First-principles data

ωB97M-V/SMD//B3LYP-D4 with 12 explicit outer waters predicts that the aqueous equilibrium [Cu(C3H4N2)(H2O)3]⁺ + C3H4N2 ⇌ [Cu(C3H4N2)2]⁺ + 3 H2O (ligand, in any protonation state: pyrazole) (remark: this method missed its lab check; the method's mean absolute error on like measurements is 1.8 log units) has a base-10 logarithm of the binding constant K at 25 °C of 1.0 and a standard Gibbs free energy of reaction at 25 °C of -5.9 kJ/mol. PBEsol on HSE06 geometries gives a defect pair of a N-on-As substitution and a Ga monovacancy in zincblende GaAs (F-43m) (charge -2, spin 1/2, about C1 symmetry, nucleus: N with 3 Ga at 1.92 Å, part of the defect, 4.27 Å from the atom with the most spin) an a<sub>iso</sub>(¹⁴N) of 0.04 MHz, an axial part b of the ¹⁴N hyperfine interaction (A∥ = a<sub>iso</sub> + 2b) of 0.20 MHz, a ¹⁴N NQCC of -3.31 MHz and a spin density integrated over the atom's Voronoi cell of 0.004 electrons.